Calculated properties

When the gas-phase dissociative electron attachment e⁻ + Zr(allyl)Cl3 → Zr(allyl)Cl2⁻ + Cl is calculated with ωB97M-V//ωB97X-D3(BJ) (remark: not checked against measurements), the Eth (thermochemical, 0 K) is 3.03 eV. When the gas-phase ion-pair formation e⁻ + Ge(OH)(dmamp) → Ge(OH)⁻ + dmamp⁺ (rearranged) + e⁻ (dmamp: 1-dimethylamino-2-methyl-2-propoxo) is calculated with PBE0-D3(BJ)//ωB97X-D3(BJ) (remark: not checked against measurements), the Eth (thermochemical, 0 K) is 8.45 eV. We ran r²SCAN-D4//ωB97X-D3(BJ) on electron-attachment-induced OH loss from gas-phase HNO₃ giving NO₂⁻ (parent molecule: nitric acid) (remark: not checked against measurements) and found that its Eth (thermochemical, 0 K) is 0.10 eV. When the gas-phase dissociative electron attachment e⁻ + IrMe(CO)3 → IrMe(CO)2⁻ + CO is calculated with B2GP-PLYP-D3(BJ)//ωB97X-D3(BJ) (remark: not checked against measurements), the Eth (thermochemical, 0 K) is 0.18 eV. When the gas-phase dissociative ionization e⁻ + SbCl2(OMe) → SbCl2⁺ + OCH3 + 2 e⁻ is calculated with B2GP-PLYP-D3(BJ)//ωB97X-D3(BJ) (remark: not checked against measurements), the Eth (thermochemical, 0 K) is 11.43 eV. We ran ωB97M-V//ωB97X-D3(BJ) on electron-attachment-induced NC₄H₈ loss from gas-phase ZnCl(NC₄H₈) giving ZnCl⁻ (ligand: pyrrolidino) (remark: not checked against measurements) and found that its Eth (thermochemical, 0 K) is 0.63 eV. When the dissociative attachment process e + MoHCl → H + MoCl⁻ in the gas phase is calculated with ωB97M-V//ωB97X-D3(BJ) (remark: not checked against measurements; a ground state's spin is unsure), the Eth (thermochemical, 0 K) is 1.35 eV. We ran PBE0-D3(BJ)//ωB97X-D3(BJ) on loss of neutral SiF₂ on electron ionization of gaseous SiF₂(OSiH₃) to leave a rearranged SiH₃O⁺ cation and 2 free electrons (remark: not checked against measurements) and found that its Eth (thermochemical, 0 K) is 9.92 eV. When the gas-phase dissociative electron attachment e⁻ + ZrCpCl2 → ZrCl2⁻ + Cp is calculated with r²SCAN-D4//ωB97X-D3(BJ) (remark: not checked against measurements), the Eth (thermochemical, 0 K) is 3.25 eV. When dissociative electron ionisation of an isolated CFClBr molecule into CFBr⁺, atomic chlorine and 2 outgoing electrons is calculated with r²SCAN-D4//ωB97X-D3(BJ) (remark: not checked against measurements), the Eth (thermochemical, 0 K) is 12.42 eV. When the reaction GeOBr(g) + e⁻ → GeO(g) + Br⁻(g) is calculated with r²SCAN-D4//ωB97X-D3(BJ) (remark: not checked against measurements), the Eth (thermochemical, 0 K) is -2.10 eV. When dissociative electron ionisation of an isolated Ni(O)H molecule into NiH⁺, atomic oxygen and 2 outgoing electrons is calculated with CCSD(T)//ωB97X-D3(BJ) (remark: not checked against measurements; a ground state's spin is unsure), the Eth (thermochemical, 0 K) is 11.58 eV. When the dissociative attachment process e + Ta(O)H → H + TaO⁻ in the gas phase is calculated with PBE0-D3(BJ)//ωB97X-D3(BJ) (remark: not checked against measurements; a ground state's spin is unsure), the Eth (thermochemical, 0 K) is 1.71 eV. We ran CCSD(T)//ωB97X-D3(BJ) on electron-attachment-induced OH loss from gas-phase NiO(OH) giving NiO⁻ (remark: not checked against measurements; a ground state's spin is unsure) and found that its Eth (thermochemical, 0 K) is 1.88 eV. We ran B2GP-PLYP-D3(BJ)//ωB97X-D3(BJ) on the reaction VOCl₃(g) + e⁻ → VCl₃(g) + O⁻(g) (remark: not checked against measurements) and found that its Eth (thermochemical, 0 K) is 5.15 eV. We ran PBE0-D3(BJ)//ωB97X-D3(BJ) on the gas-phase dissociative ionization e⁻ + Cu(acac)(PH3) → Cu(PH3) + acac⁺ (rearranged) + 2 e⁻ (acac: acetylacetonato) (remark: not checked against measurements) and found that its Eth (thermochemical, 0 K) is 12.54 eV. We ran B2GP-PLYP-D3(BJ)//ωB97X-D3(BJ) on the gas-phase dissociative ionization e⁻ + Rh(Me-amd)(C2H4)2 → Rh(Me-amd)(C2H4)⁺ + C2H4 + 2 e⁻ (Me-amd: N,N'-dimethylacetamidinato) (remark: not checked against measurements) and found that its Eth (thermochemical, 0 K) is 8.31 eV. We ran ωB97M-V//ωB97X-D3(BJ) on the dipolar dissociation (DD) channel e⁻ + GeH₃(OH) → H⁻ + [GeH₂(OH)]⁺ + e⁻ (gas phase) (remark: not checked against measurements) and found that its Eth (thermochemical, 0 K) is 10.19 eV. We ran B2GP-PLYP-D3(BJ)//ωB97X-D3(BJ) on the reaction TaI₄(g) + e⁻ → TaI₃(g) + I⁻(g) (remark: not checked against measurements; a ground state's spin is unsure) and found that its Eth (thermochemical, 0 K) is 0.50 eV. When the gas-phase DEA pathway from Sn(NH₂)₂ to the fragment anion NH₂⁻ and its neutral counterpart Sn(NH₂) is calculated with PBE0-D3(BJ)//ωB97X-D3(BJ) (remark: not checked against measurements), the Eth (thermochemical, 0 K) is 2.58 eV. When the gas-phase dissociative ionization e⁻ + GeH3(SiH3) → GeH3 + SiH3⁺ + 2 e⁻ is calculated with r²SCAN-D4//ωB97X-D3(BJ) (remark: not checked against measurements), the Eth (thermochemical, 0 K) is 11.27 eV. We ran B2GP-PLYP-D3(BJ)//ωB97X-D3(BJ) on the gas-phase dissociative ionization e⁻ + RhMe(CO)2 → RhMe(CO) + CO⁺ + 2 e⁻ (remark: not checked against measurements) and found that its Eth (thermochemical, 0 K) is 15.57 eV. We ran r²SCAN-D4//ωB97X-D3(BJ) on the gas-phase dissociative electron attachment e⁻ + Mo(vinyl)F5 → MoF5 + C2H3⁻ (remark: not checked against measurements) and found that its Eth (thermochemical, 0 K) is 1.12 eV. We ran r²SCAN-D4//ωB97X-D3(BJ) on the gas-phase ion-pair formation e⁻ + GaMe2(OSiMe3) → GaMe(OSiMe3)⁺ + CH3⁻ + e⁻ (remark: not checked against measurements) and found that its Eth (thermochemical, 0 K) is 9.44 eV.